DFT results

Hf3SnO8 (C2/c); DFT-r2SCAN; formation energy -3.31 eV per atom
Ca3V12O29(BO3) (P1); DFT-HSE06 (remark: the magnetic order is undecided); highest magnetic moment on any atom 1.45 μ_B; magnetization 0.09 T; E(lowest non-FM order) − E(FM) 1 meV per magnetic atom
magnesium zinc beryllium telluride MgZnBe2Te4 (P21); r2SCAN+rVV10; incompressibility 52 GPa
Si17O6N14 (P21), (001) surface plane; DFT-r2SCAN (remark: may be polar); specific surface energy 1.54 J/m2